Within r²SCAN, Ca2Ir3Ga5 (Ibam) is found to have an elastic constant (C11) of 166 GPa, an elastic constant (C12) of 106 GPa, an elastic constant (C13) of 75.4 GPa, an elastic constant (C22) of 218 GPa, an elastic constant (C23) of 94.5 GPa and an elastic constant (C33) of 164 GPa.